Computed values

At the HSE06 hybrid DFT level, W-site Ti in TaW2Mo2 [R-3m, no. 166] (1 out of 14) shows a substitution energy of -0.2 eV.
According to r2SCAN meta-GGA, Au-site Zn in Fr4AuBr3 [Cmmm, no. 65] (1 out of 4) has a substitution energy of 1.8 eV.
According to HSE06 hybrid DFT, Si-site Ge in Ni6BSi2 [P31m, no. 157] (1 out of 6) has a substitution energy of 0.8 eV.
According to HSE06 hybrid DFT, Si-site As (next to 4 Mo, 2 Si and 4 Ti) in Ti4Mo2Si5 [C2/c, no. 15] (1 out of 20) has a substitution energy of 0.7 eV.
According to GGA-PBEsol, W-site Ir in WAlO4 [C2/m, no. 12] (1 out of 6) has a substitution energy of 4.4 eV.
At the DFT-LDA level, Ti substituting for Hf in HfNiAl5 [P4/mmm] (1 in 4) (remark: doubtful: it includes the strain energy of another functional's geometry) shows a substitution energy of 0.1 eV.
At the GGA-PBEsol level, S-site As (6-fold site) in AgBi2S3F [P21/m, no. 11] (1 out of 12) shows a substitution energy of 1.3 eV.
At the PET-OMAD-S (machine-learned potential) level, Ti-site W in delta′-Ti2N [I41/amd, no. 141] (1 out of 20) shows a substitution energy of 1.6 eV.
At the HSE06 hybrid DFT level, Pd substituting for Pt (next to 6 Pt and 6 Rh) in Rh5Pt7 [C2/m] (1 in 21) shows a substitution energy of 0.1 eV.
At the GGA-PBEsol level, Ta-site Hf in Ta2Nb2Ru [I4/mmm, no. 139] (1 out of 10) shows a substitution energy of -0.2 eV.
At the TM level, Ag-site Zn in Ti2Pd3Ag [P4mm, no. 99] (1 out of 4) (remark: doubtful: it includes the strain energy of another functional's geometry) shows a substitution energy of -0.6 eV.
At the DFT-LDA level, Mg-site Ca (site 3 of 3) in Mg5P8 [C2/m, no. 12] (1 out of 10) (remark: doubtful: it includes the strain energy of another functional's geometry) shows a substitution energy of -1.3 eV.
According to vdW-DF2, Cu-site Ni in CuAu-ordered CuAlSe2 [P-4m2, no. 115] (1 out of 8) (remark: doubtful: it includes the strain energy of another functional's geometry) has a substitution energy of 0.6 eV.
According to r2SCAN+rVV10, Co-site Ir (next to 10 Co and 2 W) in WCo8 [I4/mmm, no. 139] (1 out of 24) has a substitution energy of -0.3 eV.
At the MS1 level, Li substituting for Mg (site 1 of 2) in Mg3Cd3Zn2S8 [P-4] (1 in 6) (remark: doubtful: it includes the strain energy of another functional's geometry) shows a substitution energy of 2.1 eV.
According to BEEF-vdW, Si-site As (site 1 of 2) in MgRh2Zn3Si2 [P3m1, no. 156] (1 out of 8) has a substitution energy of 0.5 eV.
At the HSE06 hybrid DFT level, B-site C (next to 1 As and 3 P) in B7P2As3Sb2 [R3m, no. 160] (1 out of 28) (remark: doubtful: it includes the strain energy of another functional's geometry) shows a substitution energy of 3.3 eV.
According to SCAN, Ga-site Hg (next to 3 P and 1 Sb) in Ga2Al2P3Sb [Pm, no. 6] (1 out of 8) (remark: doubtful: it includes the strain energy of another functional's geometry) has a substitution energy of 1.4 eV.
At the rVV10 level, P substituting for S (site 6 of 6) in TaSn4S6Se4 [P3m1] (1 in 18) shows a substitution energy of 1.8 eV.
According to r2SCAN+SOC, Zn-site B in stannite Cu2ZnGeS4 (1 out of 4) (remark: doubtful: it includes the strain energy of another functional's geometry) has a substitution energy of 2.4 eV.
At the HSE06+D3(BJ) level, Ga-site Ca (site 1 of 2) in γ-GaSe (1 out of 14) (remark: doubtful: it includes the strain energy of another functional's geometry) shows a substitution energy of -0.6 eV.
According to SG4, Ga-site Al in Ba2GaBi5 [I4mm, no. 107] (1 out of 4) (remark: doubtful) has a substitution energy of 0.4 eV.
According to r2SCAN+rVV10, Ga substituting for Ge in Be2SnGeAs4 [I-4] (1 in 4) has a substitution energy of -0.2 eV.
According to DFT-LDA, Sb-site Ge in In3P2Sb [P21, no. 4] (1 out of 4) (remark: doubtful) has a substitution energy of 0.6 eV.
At the AM05 level, Hg-site In (site 3 of 4) in MgHg4Te5 [Cm, no. 8] (1 out of 12) (remark: doubtful: it includes the strain energy of another functional's geometry) shows a substitution energy of 0.0 eV.
According to BEEF-vdW, Sc-site Nb in ScZr4In [C2/m, no. 12] (1 out of 6) (remark: doubtful: it includes the strain energy of another functional's geometry) has a substitution energy of 0.6 eV.
According to r2SCAN meta-GGA, Sn-site Ga in Ti2Sn [Cmcm, no. 63] (1 out of 12) has a substitution energy of -0.1 eV.
At the r2SCAN meta-GGA level, Ga-site Sn in Zr4ZnGa [I422, no. 97] (1 out of 4) shows a substitution energy of 0.2 eV.
According to r2SCAN meta-GGA, Ga substituting for Si in HfSiC2 [P-4m2] (1 in 8) has a substitution energy of 0.9 eV.
According to r2SCAN+SOC, Pt-site Ag in Y2Pt [Pnma, no. 62] (1 out of 8) (remark: doubtful: it includes the strain energy of another functional's geometry) has a substitution energy of 2.4 eV.
According to PET-OMAD-S (machine-learned potential), Pb substituting for Sb in Au2In2SnSb [P-4m2] (1 in 4) has a substitution energy of 0.0 eV.
At the SevenNet-l3i5 (machine-learned potential) level, Ti-site Sc in L21 TiCo2Al (1 out of 8) shows a substitution energy of 0.4 eV.